DFT results

| Formula | System | Theory | Adsorption energy of H by RPBE [eV] |
|---|---|---|---|
| orthorhombic ruthenium diboride | (110)-oriented surface | RPBE | -0.45 |